DFT results

N on O's site in amorphous In-Ga oxide (In:Ga = 1:1), at an O site originally bonded to Ga at 1.89 Å, Ga at 1.92 Å, In at 2.16 Å, Ga at 2.20 Å, Fermi level at the conduction band minimum, against ½N2 and ½O2 by HSE06 (relaxed in HSE06) (remark: a learned potential made the glass; not checked against measurements, and a related check on crystals missed; one site in one model; includes a lasting rearrangement of the glass) -> defect formation energy, q = +1 5.78 eV
Me-amd adsorbed on Ru/Si-terminated CsCl-type RuSi(110), Me-amd: N,N'-dimethylacetamidinate by optB88-vdW//rev-vdW-DF2 (remark: the same calculation in rev-vdW-DF2 missed its lab check) -> reaction energy to form it from the gases CH4, NH3 and H2 3.04 eV
atomic O on C2H5-precovered Ru(0001) (5.9 C2H5/nm²), lateral cell area: 1.02 nm² by rev-vdW-DF2 (remark: this method missed its lab check on clean surfaces) -> ΔEf [H2O(g)/H2(g) reference] -0.48 eV, change in adsorption energy relative to the clean surface (positive = weaker binding) 0.15 eV
CH3CH(CH2)NC(CH3)NCH(CH3)CH3 adsorbed on the Al/Ni-terminated NiAl(110) surface by RPBE//rev-vdW-DF2 (remark: the same calculation in rev-vdW-DF2 missed its lab check) -> reaction energy to form it from the gases CH4, NH3 and H2 9.49 eV